formula & symmetry & method & splitting between the lowest and next conduction bands at the conduction band minimum [eV] & minimum energy spacing between the highest and second-highest valence bands near the band edge [eV] & hole effective mass in the lightest direction [m₀] & m_h* along the heaviest direction [m₀] & absolute VBM offset between spin channels [eV] & energy separation to the next band at the valence band maximum [eV] \\
\hline
orthorhombic Ca2CeO4 & Pbam, No. 55 & a calculation of effective masses (r2SCAN on HSE06's structure, without spin-orbit coupling) & 0.00 & 0.03 & 3.06 & 3.74 & 0.00 & 0.21 \\